1. the product complex of the gas-phase silylation InF3 + SiH4 → In(SiH3)F2 + HF, singlet: ωB97X-D3(BJ) In-F bond length (bond that breaks during the reaction) 2.34 Å, Mayer bond order of the In–F bond broken in the reaction 0.27, H-Si bond length (bond that breaks during the reaction) 4.15 Å, Mayer bond order of the H–Si bond broken in the reaction 0.00, In-Si internuclear distance for the bond formed in going from reactants to products 2.51 Å, indium-silicon bond order from Mayer analysis for the bond that the reaction forms 0.96
2. adsorbate-free CoSi₂(111) cut to expose an intact Si-Co-Si sandwich layer, C atom (bonded to O and S, and to Co of the surface) of intact adsorbed COS, θ = 0.91 nm⁻²: RPBE ΔSCF on r2SCAN+rVV10 geometries (remark: its lab check passed, but had no case like this; at best metastable, as a reacted form is lower) C 1s binding energy (referenced to the Fermi level, calibrated to one measured line) 285.47 eV
3. fluorinated wurtzite ZnO(10-10), with 11.9 F per nm², ligand transfer F* + Zn(C2H5)2 → C2H5* + ZnF(C2H5), which hands C2H5 to a top Zn atom (originally bonded to 4 F and 1 O), 1.34 nm² cell: r2SCAN+rVV10 (remark: other bonds change too; the surface is metastable, as it has a lower form) ZPVE correction to ΔE_rxn (separated products relative to separated reactants) -0.02 eV
4. polar orthorhombic (Pca21) HfO2 with Yb on 18.8% of the cation sites and compensating vacancies on 4.69% of the O sites, stress-free, one quasi-random Hf26Yb6O61 cell, single domain, axis 1 the long one and 3 along the polarization as counted from fluorite: r2SCAN+rVV10 (remark: the polar phase is strongly distorted; a more distorted form of the stress-free polar phase is lower) clamped-ion e33 0.37 C m⁻², internal-relaxation part of the piezoelectric stress coefficient e33 0.00 C m⁻², clamped-ion elastic stiffness constant c33 445 GPa
5. LuB2C (space group Pbam), r2SCAN structure, axes c < a < b: LAK + Boltzmann transport with a constant mean free path (remark: not checked against measurements) [ρ(B) − ρ(0)]/ρ(0) (orbital, B ⊥ J, mean of three axes, Bλ = 100 T nm) 1.2 %, [ρ(B) − ρ(0)]/ρ(0) (orbital, B ⊥ J, mean of three axes, Bλ = 1000 T nm) 28 %, orbital contribution to the longitudinal magnetoresistance at Bλ = 100 T nm, averaged over x, y and z 0.59 %, orbital contribution to the longitudinal magnetoresistance at Bλ = 1000 T nm, averaged over x, y and z 19 %
6. SiH(NMe2)3 adsorbed on α-cristobalite SiO2(101) with 4.9 Si-CH3 per nm², coverage 0.61 × 10¹⁴ cm⁻², molecular state: r2SCAN+rVV10 q_ads (Bader, net) 0.02 e, adsorption-induced vacuum level shift -0.16 eV
7. gaseous InMe2(NMe3), name: dimethyl(trimethylamine)indium: r2SCAN-D4//ωB97X-D3(BJ) (remark: not checked against measurements) VIE 5.93 eV, adiabatic ionization energy 5.00 eV, vertical electron affinity 0.22 eV, electron affinity (adiabatic) 0.77 eV, negative-ion vertical detachment energy 1.11 eV
8. aqueous [Cu(C2H4NO2)2(H2O)], square pyramidal, doublet, ligand bound by 2 amine N and 2 carboxyl O; ligand, in any protonation state: glycinate: ωB97M-V/SMD//B3LYP-D4 with no outer waters IAO charge on Cu 1.36 e, mean intrinsic atomic orbital charge per glycinate ligand -0.70 e, net IAO charge on the coordinated water molecule 0.03 e, intrinsic atomic orbital (IAO) charge of the most positive hydrogen 0.421 e, unpaired spin population on the Cu atom 0.70
9. t-ZrO₂:Y (P42/nmc) with 18.8% Y on the cation sublattice and 4.69% charge-compensating V_O on the O sublattice, stress-free, Zr₂₆Y₆O₆₁ SQS supercell, one configuration: hybrid DFT (HSE06) (remark: the tetragonal cell is distorted, and is tetragonal only on average; nearer to cubic than to tetragonal) ⟨ε_∞⟩ 4.50
10. o-Hf₀.₅Zr₀.₅O₂ (Pca2₁, polar), (111) film, biaxial strain ε = +1%, one quasi-random cation arrangement in a Hf₁₆Zr₁₆O₆₄ cell: DFT (r2SCAN) (remark: not checked against measurements) mean static relative permittivity at constant strain 24.8, ε_zz^S (static, z along the film normal) 24.0, ⟨ε_∞⟩ 4.87, low-frequency dielectric constant along [100], the long axis, at constant strain 21.1, κ along b (static, fixed strain) 27.2, ε_c at fixed strain (static, polar axis) 26.0
11. monoclinic HfO₂ (space group P2₁/c, #14), Mnᵢ: DD-RSH-CAM (remark: a lower state may be missing; this method missed its lab check on levels) full width at half maximum of the emission band at room temperature for electron capture at charge +3 0.71 eV
12. NSi₂H₆⁻ + SiH₂ fragmentation channel in DEA to gaseous SiH₂(NSi₂H₆): r2SCAN-D4//ωB97X-D3(BJ) (remark: not checked against measurements) thermodynamic threshold energy at 0 K 0.98 eV